When SiCl adlayer on the Ni/Si-terminated NiSi(111) surface (surface cell area 1.16 nm²) is calculated with RPBE//rev-vdW-DF2 (remark: not checked against measurements; the surface itself rearranges), the mean formation energy per adsorbate (5.2 per nm², against SiH4(g), HCl(g) and H2(g)) is -0.91 eV.